DFT results

Formula, Symmetry, System, Method, Remark, Result
corundum (Al2O3), -, "C_i defect, charge +3, spin 1/2, about C1 symmetry, nucleus: O with 1 C at 1.37 Å and 3 Al at 1.95 to 2.24 Å, 1.37 Å from the atom with the most spin", hybrid DFT (HSE06), "a lower, rearranged state exists", ¹⁷O isotropic hyperfine coupling constant -26.1 MHz; electron–nuclear dipolar coupling constant T for ¹⁷O (A∥ = A_iso + 2T) -14.5 MHz; oxygen-17 quadrupole coupling constant (QCC) -7.84 MHz; EFG asymmetry parameter η 0.48; N↑ − N↓ in the atom's Voronoi cell 0.073 electrons; net s-electron spin within the atom's projector augmented-wave sphere 0.003 electrons
dissociation of adsorbed RhH(PF3)3 into adsorbed Rh(PF3)3 and H on Rh(111), -, -, harmonic transition-state theory on optB88-vdW//rev-vdW-DF2, the same calculation in rev-vdW-DF2 missed its lab check on barriers; a bond is so stretched that an adsorbate may be little more than its pieces, "log10(k_rev/s⁻¹) at 300 °C, per site at unit coverages 10.2"
quartz (SiO2), P3221, "B_Si-Vac_O complex, charge 0, spin 1/2, about C1 symmetry, nucleus: O with 2 Si at 1.61 to 1.63 Å, 1.63 Å from the atom with the most spin", hybrid DFT (HSE06), -, net p-electron spin within the atom's projector augmented-wave sphere 0.056 electrons
amorphous indium gallium zinc oxide with an atomic ratio of In:Ga:Zn = 5:1:3, -, "O vacancy (charge +1; the missing O was bonded to 2 In and 2 Zn; nearest metals Zn at 1.7 Å, In at 2.1 Å, In at 2.2 Å, Zn at 2.9 Å and Zn at 3.4 Å)", hybrid DFT (HSE06), not checked against measurements; a learned potential made the glass; the structure isn't a minimum in HSE06; it may ionize in a larger cell, Eq − ½(E_(q−1) + E_(q+1)) (> 0: charge state q never stable) 0.79 eV
H on O's site in a stack of orthorhombic Hf0.5Zr0.5O2 between W(001) electrodes with 6.0 more O per nm², -, "1.2 Å from the electrode's outer plane at interface 1, at a site bonded to 1 W + 2 Zr, 7.5×10¹³ per cm²", DFT (PBEsol), one site in one model; the defect moves or rebonds away from this site; includes another atom's leaving its site; includes a wider rearrangement of the stack; only its sign was checked against measurements, Δφbn (positive if EWF rises) -0.05 eV
amorphous In-Zn mixed oxide with a molar In-to-Zn ratio of 1:1, -, "Zn atom (bonded to 4 O; 2.07 Å from the defect) at an O vacancy (charge +2; the missing O was bonded to 3 In and 1 Zn; nearest metals Zn at 2.1 Å, In at 2.4 Å, In at 2.6 Å, In at 2.7 Å and Zn at 2.8 Å)", HSE06 on r2SCAN geometries, such values missed their lab check; a learned potential made the glass, ⁶⁷Zn quadrupolar coupling constant C_Q 19.9 MHz
InGaZnO4 quenched into the amorphous state at 3 K ps⁻¹, -, "Ga atom (bonded to 4 O; 2.40 Å from the defect) at interstitial H (charge +1; as a hydroxyl; nearest metals Zn at 2.3 Å, Ga at 2.4 Å, In at 2.5 Å, In at 2.8 Å and Zn at 3.0 Å)", HSE06 on r2SCAN geometries, such values missed their lab check; a learned potential made the glass; includes a lasting rearrangement of the glass, C_Q (e²qQ/h) of ⁷¹Ga -21.6 MHz
Y-doped wurtzite GaN with Y on 16.7% of cation sites, -, "(0001) film, -1% biaxial strain, one Ga40Y8N48 SQS", DFT (PBEsol), not checked against measurements, "thickness-extensional coupling factor squared, k_t² 3.7 %"
"tetragonal ZrO2:Ti (P42/nmc, Ti at 37.5% of cations)", -, "fully relaxed, single Zr20Ti12O64 SQS", DFT (LDA), "not checked against measurements; the tetragonal cell is distorted, and is tetragonal only on average", ⟨ε∞⟩ 6.15
the gas-phase dissociation IF7 → IF6 + F, -, -, CCSD(T)//ωB97X-D3(BJ), not checked against measurements, dissociation energy at 0 K 1.94 eV
"P42/nmc-phase ZrO2 with 6.25% Y and 3.12% Si cation substitution, compensated by vacancies on 1.56% of the O sites", -, "fully relaxed, single Zr29Y2SiO63 SQS", DFT (PBEsol), not checked against measurements, "pseudocubic lattice parameter, shortest axis 5.082 Å; pseudocubic lattice parameter bpc, with apc ≤ bpc ≤ cpc 5.104 Å; longest pseudocubic axis 5.170 Å"
CH2–CH2 bond cleavage in gas-phase C2H4, -, parent molecule: ethylene, ωB97M-V//ωB97X-D3(BJ), not checked against measurements, dissociation energy at 0 K 7.45 eV